{"formula": "the reaction CHCCHCO* → CHCCH* + CO* on Rh(100)", "xc": "rev-vdW-DF2", "remark": "this method missed its lab check", "activation barrier from the adsorbed reactant [eV]": 0.65, "energy of the transition state relative to the gas-phase reactant [eV]": -3.87}
{"formula": "Cl at the fcc Cu Σ27 (115) symmetric tilt boundary about [1-10]", "case": "on Cu sites, solute coverage 3.01 atoms/nm²", "xc": "r2SCAN + Landauer transport", "remark": "this method missed its lab check on pure metals' clean boundaries; may depend on the cell's size; the solute changed the boundary's structure; may not be converged", "specific resistance added to the clean boundary's [fΩ m²]": 0.298, "specific resistance [fΩ m²]": 0.420, "mean electron reflection probability [%]": 32.2, "Landauer conductance per area [×10¹⁵ S/m²]": 0.7662}
{"formula": "Mo(110), with half a layer of O in threefold hollows (2×1)", "case": "Hf atom (in C9H24HfN3; bonded to 3 N, and to 2 O of the surface) of reacted Hf(NEtMe)4 (split into C9H24HfN3 (on Mo and O) and C3H8N (on Mo)), coverage 0.55 per nm²", "xc": "PBEsol ΔSCF on r2SCAN+rVV10 geometries", "remark": "its lab check passed, but had no case like this; its calibration, in a metal, may not carry over; other products may be lower; less sure for a transition metal in a compound", "core-level Hf 4f7/2 binding energy (from the Fermi level, calibrated to one measured line) [eV]": 15.30}
{"formula": "TaN", "sg": "P-62m", "case": "In on Ta's site, the lowest of the inequivalent sites", "xc": "RPBE on r2SCAN geometries", "remark": "not checked against measurements; may not be converged with the cell's size", "solution energy (against bulk In and bulk Ta) [eV]": 3.96}
{"formula": "polar Pca2₁ HfO2 containing In on 6.25% of cation sites together with compensating O-site vacancies on 1.56% of O sites", "case": "(111) thin film, in-plane biaxial strain 0%, one Hf30In2O63 quasirandom supercell, homogeneous ferroelectric switching along the polar/spacer layer-exchange path", "xc": "DFT (r2SCAN)", "remark": "the same calculation in r2SCAN+rVV10 missed its lab check; another path to the same state is lower; real films switch at far lower fields", "intrinsic coercive field from the path's steepest slope (forward) [MV/cm]": 13.4, "intrinsic coercive field from the path's steepest slope (backward) [MV/cm]": 12.8}
{"formula": "bare Co(0001) surface", "case": "surface Co atom (bonded to 9 Co, and to O of the adsorbate; 0.1 Å above the adsorbate-free surface's top heavy atom) beside the adsorbed product of the step OMe* → H2C=O* + H* (earlier: OMe is adsorbed alone), surface concentration Γ = 1.19 nm⁻²", "xc": "r2SCAN ΔSCF on r2SCAN+rVV10 geometries", "remark": "the product may have lower forms; about the mean of a spin-split line", "core-level Co 2p3/2 binding-energy shift (relative to the substrate's own line) [eV]": -0.01, "initial-state part of the Co 2p3/2 shift (relative to the substrate's own line) [eV]": -0.07, "final-state (screening) part of the Co 2p3/2 shift (relative to the substrate's own line) [eV]": 0.06}
{"formula": "SiH2Cl2 adsorbed on Co/Si-terminated CoSi(100) precovered with 1.3 iPr-amd per nm²", "case": "1.56 nm² cell, iPr-amd: N,N'-diisopropylacetamidinate", "xc": "rev-vdW-DF2", "remark": "it may split as it lands", "net Bader charge on the adsorbate [e]": -0.36, "work function change on adsorption [eV]": 0.31, "highest harmonic wavenumber of the adsorbate [cm-1]": 2125}
{"formula": "alpha-Al2O3", "sg": "R-3c", "case": "Ca on Al's site next to Ca on Al's site, charge -1, spin 1/2, about C1 symmetry, nucleus: Al with 6 O at 1.84 to 1.99 Å, 1.85 Å from the atom with the most spin", "xc": "DD-PBE0 on HSE06 geometries", "quadrupole coupling eQVzz/h of ²⁷Al [MHz]": 2.74, "net spin on the atom (in its Voronoi cell) [electrons]": -0.002}
{"formula": "bilayer of GaSe-type GaInS2 (S-Ga-In-S from the bottom) on HfSe2 midway between AbC AbbA and AbC BccB stacking", "case": "stacking order: bottom → top, anions: uppercase, in-plane lattices: strained to match", "xc": "optB86b-vdW", "remark": "not checked against measurements", "electrostatic potential step (vacuum above minus below) [mV]": -330.0}
{"formula": "Ge(110), with one H on each top Ge atom", "case": "etch step (*Ge)(*GeH)2Ge(OH) + H2O(g) + NH3(g) → (*Ge)(*GeH)Ge(OH)2 + *GeH2 + NH3(g) (H2O breaking the Ge-Ge chain bond, with NH3 as the proton's relay), 1.36 nm² cell", "xc": "RPBE//r2SCAN+rVV10", "remark": "r2SCAN+rVV10 missed its lab check on barriers", "activation barrier (from the adsorbed state) [eV]": 2.42, "transition-state energy (relative to the separated reactants) [eV]": 2.09, "reverse barrier (from the adsorbed products) [eV]": 0.49}
{"formula": "a parallel bilayer of GaSe-type AlSe on SnS2 sliding from AbC AbbA to AbC BccB stacking", "case": "sites lettered from the bottom, anions in capitals, strained to a common lattice", "xc": "DFT (LDA)", "remark": "not checked against measurements", "peak interlayer shear stress (out of AbC AbbA stacking) [MPa]": 364}
{"formula": "amorphous Ga2O3", "case": "O atom (bonded to 3 Ga; 2.58 Å from the defect) at an O vacancy holding one H (charge -1; as H on metal; the missing O was bonded to 3 Ga; nearest metals Ga at 1.4 Å, Ga at 1.5 Å, Ga at 2.6 Å, Ga at 2.8 Å and Ga at 3.4 Å)", "xc": "HSE06 on r2SCAN geometries", "remark": "such values missed their lab check; a learned potential made the glass; the structure isn't a minimum in HSE06; metals trap two of the electrons", "quadrupole coupling C_Q of ¹⁷O [MHz]": 6.64}
{"formula": "silicon", "case": "B_{Si}–Te_{Si} pair, spin state with total moment 0 μB for defect charge +1 and 1 μB for defect charge 0", "xc": "hybrid DFT (HSE06)", "remark": "depends on the cell's size; such values missed their lab check", "relaxation energy (charge +1, from the geometry of charge 0) [eV]": 0.02, "Huang Rhys factor (charge +1, from the geometry of charge 0)": 0.59, "effective phonon energy (charge +1, along the +1/0 configuration coordinate) [meV]": 38, "relaxation energy (charge 0, from the geometry of charge +1) [eV]": 0.02, "Huang Rhys factor (charge 0, from the geometry of charge +1)": 0.57, "effective phonon energy (charge 0, along the +1/0 configuration coordinate) [meV]": 36}
{"formula": "bare Ru(0001)", "case": "band of the O-C stretch of CH3 bonded to O (one mode per cell) at the reacting site before the step OMe* + H* → MeOH (earlier: MeOH dissociates at a bond to H), 1.0 nm² cell", "xc": "rev-vdW-DF2", "remark": "not checked against measurements", "infrared intensity (per cell, field normal to the surface) [km/mol]": 51}
{"formula": "Au atom dissolved interstitially in amorphous Al2O3", "case": "net charge +2, Fermi energy at midgap, cell average over ground-state sites", "xc": "HSE06 on r2SCAN geometries", "remark": "not checked against measurements; a learned potential made the glass", "solution energy (against a free Au atom) [eV]": 1.33}
{"formula": "C-type yttrium oxide", "case": "Mn substitutional on Y, on the Y site with 6 O neighbours at a mean 2.28 Å, net spin 3 μB at charge +1 and 4 μB at charge 0", "xc": "DD-r2SCAN", "transition level above valence band (+1/0) [eV]": 2.37, "transition level below conduction band (+1/0) [eV]": 4.44}
{"formula": "interstitial H in a non-crystalline In-Ga-Mg mixed oxide (In:Ga:Mg = 1:1:1 by moles of metal)", "xc": "DD-PBE0", "remark": "a learned potential made the glass; leaves out levels buried in the valence band", "standard deviation over sites of the filled Kohn-Sham level of H (charge -1) [eV]": 0.25}
{"formula": "niobium disilicide", "sg": "P6222, No. 180", "case": "B_{i}–Va_{Nb} pair, in a hole beside the vacant site", "xc": "RPBE", "remark": "not checked against measurements", "formation energy relative to that of off-center B on Nb's site [eV]": -0.97, "formation energy relative to that of B's most stable site (extreme Nb-rich limit, where a native defect costs no energy) [eV]": 4.40, "formation energy relative to that of B's most stable site (extreme Si-rich limit, where a native defect costs no energy) [eV]": 0.00, "formation energy relative to that of B's most stable site (chemical potentials midway between their two extremes) [eV]": 1.73}
{"formula": "Cl-modified Al(100) (12.6 Cl nm⁻² added to the bare surface)", "case": "recoil ejection of AlCl from the surface, kick along the outward normal to the group fragment of 1 Al and 1 Cl as a whole with ligands that it shared with its neighbours, which has 4 Al-Al and 1 Cl-Al bonds to the surface and whose Al lies 3.74 Å below the highest atom, 1.27 nm² cell at 0 K, one trajectory after a recoil of 5.922 eV", "xc": "r2SCAN molecular dynamics", "rise of the fragment of 1 Al and 1 Cl (at 13.66 fs) [Å]": 0.57, "rise of the fragment of 1 Al and 1 Cl (at 27.33 fs) [Å]": 1.07, "rise of the fragment of 1 Al and 1 Cl (at 40.22 fs) [Å]": 1.50, "rise of the fragment of 1 Al and 1 Cl (at 59.1 fs) [Å]": 2.07, "rise of the fragment of 1 Al and 1 Cl (at 74.43 fs) [Å]": 2.50, "rise of the fragment of 1 Al and 1 Cl (at 94.52 fs) [Å]": 3.04}
{"formula": "gas-phase reaction e + Fe(CO)4(PF3) → PF3⁺ + Fe(CO)4 + 2e", "xc": "PBE0-D3(BJ)//ωB97X-D3(BJ)", "remark": "not checked against measurements; the double hybrid and the other functionals disagree; a ground state's spin is unsure", "thermochemical threshold energy at 0 K [eV]": 12.73}
{"formula": "polar o-ZrO2 co-doped on the cation sublattice with Ge (3.12%) and Ti (3.12%)", "case": "no applied stress, one quasirandom Zr30GeTiO64 supercell, lowest-energy route found for polarity inversion of 32 f.u., path unconstrained", "xc": "r2SCAN+rVV10", "remark": "not checked against measurements", "switching barrier [meV per formula unit]": 11.9}
{"formula": "amorphous Ga-Zn oxide (Ga:Zn = 1:1)", "case": "O atom (bonded to 2 Ga and 1 Zn; 3.49 Å from the defect) at an O vacancy holding one H (charge +1; as H on metal; the missing O was bonded to 2 Ga and 1 Zn; nearest metals Ga at 1.8 Å, Zn at 2.0 Å, Ga at 3.1 Å, Ga at 3.5 Å and Zn at 3.6 Å)", "xc": "DFT (r2SCAN)", "remark": "such values missed their lab check; a learned potential made the glass", "quadrupole coupling C_Q of ¹⁷O [MHz]": 6.13, "field-gradient asymmetry η": 0.41}
{"formula": "diffusion of the pair of substitutional Ti and a vacancy on Ni sites along the Σ3 (111)[1-10] symmetric tilt grain boundary in CsCl-type NiAl", "xc": "RPBE", "remark": "not checked against measurements; the defect's lowest form includes an antisite, and might come apart", "segregation energy from the same defect in bulk NiAl (negative if bound) [eV]": -1.06}
{"formula": "amorphous 2:3:1 indium-gallium-zinc oxide", "case": "O atom (bonded to 1 In and 2 Ga; 3.23 Å from the defect) at interstitial H (charge +1; as a hydroxyl; nearest metals Ga at 2.3 Å, Ga at 2.6 Å, In at 2.6 Å, In at 3.0 Å and Ga at 3.0 Å)", "xc": "LAK on r2SCAN geometries", "remark": "such values missed their lab check; a learned potential made the glass", "quadrupole coupling C_Q of ¹⁷O [MHz]": 3.77}